DFT results

Task: estimate the r2SCAN+DMFT on the frontier bands at 600 K, paramagnetic result for MoSbO$_{4}$ [Pna2$_{1}$, no. 33] (bands: r2scan, kelvin: 600).
Answer: paramagnetic band gap from DMFT on the frontier bands 0.0 eV and frontier-band DMFT long-time local moment 0.90 Bohr magnetons